* SrV2O5 (space group No. 59): r2SCAN+U shifted to the HSE06 gap onset of direct absorption at 1 per μm 3.36 eV, theoretical onset above band gap 0.07 eV, onset of direct absorption at 10 per μm 3.84 eV, direct absorption at 589 nm 0.00 per μm, efficiency of an ideal solar cell 0.5 μm thick by direct absorption 1.9 %